Task: estimate the r2SCAN+rVV10 with HSE06 band edges result for hexagonal molybdenum ditelluride (0001) on a rubidium hexachloroplumbate (111) substrate.
Answer: VBO (film − the substrate) 1.80 eV and CBO (film − the substrate) 0.732 eV

Q: What does r2SCAN+rVV10 with HSE06 band edges give for Pnnm RuP2(101) on C2/m Ga2O3(100), fit 2?
A: The VBO (film − the substrate) is 3.06 eV and the CBO (film − the substrate) is -0.0569 eV.